DFT results

Q: What does PBEsol give for tetragonal ZnMg2N2 [I4/mmm, #139] (uniaxially strained by -2% along [100]) (remark: without LO-TO splitting)?
A: The maximum zone-center phonon frequency (no LO-TO splitting) is 717 cm-1.

Task: estimate the WC result for trigonal AlY2N3 [P-3m1, #164].
Answer: calculated minimum direct band gap 1.391 eV

Q: What does r²SCAN+SOC give for tetragonal ZnIr2Si [P4/mmm, #123]?
A: The density of states within about 0.2 eV of the Fermi energy is 0.320 states/eV per atom.

Q: What does LDA give for CaZnO2 [R-3m] (remark: without LO-TO splitting)?
A: The maximum zone-center phonon frequency (no LO-TO splitting) is 776 cm-1.

Q: What does PBEsol give for YSbV2O8 [I-4m2] (remark: without LO-TO splitting)?
A: The maximum zone-center phonon frequency (no LO-TO splitting) is 881 cm-1.

Q: What does PBEsol give for tetragonal PdPtMg2 [P4/mmm, #123]?
A: The lattice constant a is 2.988 angstrom, the cell parameter along the c axis is 6.897 angstrom, the volumetric mass density is 9.439 g/cm³ and the average nearest-neighbor distance ⟨dNN⟩ is 2.726 angstrom.

Q: What does MACE-MPA-0 (machine-learned potential) give for hexagonal Sn3BaO4 [P-62c, #190]?
A: The C44 is 29.05 GPa, the Voigt-Reuss-Hill Poisson ratio ν_VRH is 0.299, the aggregate compressional wave velocity VP is 3.361 km/s, the vt (polycrystal) is 1.798 km/s and the Debye temperature (elastic) is 220.0 K.

Q: What does PBEsol give for Al3B2As5 [R3m] (-2.4% biaxial strain in the (10-10) plane)?
A: The calculated VBM–CBM gap is 0.23 eV.